Simulation summary

## 4H-SiC, Si-on-C antisite defect complexed with H in an interstitial position, 4H polytype, charge 0, spin 1/2, on the hexagonal site of C, about Cs symmetry, nucleus: C with 4 Si at 1.87 to 1.90 Å, 4.78 Å from the atom with the most spin
r²SCAN on HSE06 geometries results
remark: this charge is never the stable one; in a test radical the isotropic part was over 25% off the all-electron value
¹³C Fermi contact term a: 21.6 MHz
dipolar part of the ¹³C hyperfine interaction, (A∥ − A_iso)/2: 3.16 MHz